Computed values

Q: What does DFT (r2SCAN) give for LaRh2SbP (No. 129)?
A: The resistivity–mean free path product along the worst axis is 46.6 ×10⁻¹⁶ Ω m².

Q: What does DFT (r2SCAN) give for FeNi4Zn (C2/m)?
A: The resistivity–mean free path product along the worst axis is 10.4 ×10⁻¹⁶ Ω m² and the current spin polarisation P is 61 %.